Computed values

| Crystal | Space group | Functional | Result |
|---|---|---|---|
| Li2MgHg | F-43m | r2SCAN, for the best-conducting or the mean polarisation | energy of the lowest plasmon for the best-conducting or the mean polarisation 2.42 eV |
| rhombohedral Lu3SbO6 | R3 | r2SCAN+rVV10 | formation energy -3.17 eV per atom |
| rhombohedral ScCuO2 | - | r2SCAN | density-of-states mass of the electrons 1.94 mₑ; electron mass in the lightest direction 0.71 mₑ; electron mass in the heaviest direction 0.84 mₑ; electrons' distance to the next band at their edge 1.52 eV; density-of-states mass of the holes 13.30 mₑ; hole mass in the lightest direction 1.70 mₑ |
| cubic TlPdSr2 | Fm-3m | r2SCAN | volume 29.5 Å³ per atom |